First-principles data

r2SCAN meta-GGA predicts that orthorhombic Sc₅Pt₆Al [Immm] has a density of 11.5 g/cm³. r2SCAN meta-GGA predicts that La3Y2Mg [P4/mmm] has a density of 4.94 g/cm³. r2SCAN meta-GGA predicts that LiScSi2O6 [P21/c] has a density of 3.08 g/cm³. r2SCAN+rVV10 predicts that tetragonal BaAu₂F₁₂ [P4̄m2] (remark: elastically unstable) has a density of 5.00 g/cm³. r2SCAN meta-GGA predicts that PdHfF6 [Fm-3m] has a density of 4.59 g/cm³. r2SCAN meta-GGA predicts that RbAl(SeO4)2 [P-3m1] has a density of 3.46 g/cm³. r2SCAN meta-GGA predicts that tetragonal Cu₃Te₂ [P4̄2₁m] (remark: elastically unstable) has a density of 7.25 g/cm³. r2SCAN+rVV10 predicts that monoclinic SrAuVTe₃ [P2₁/m] has a density of 7.31 g/cm³.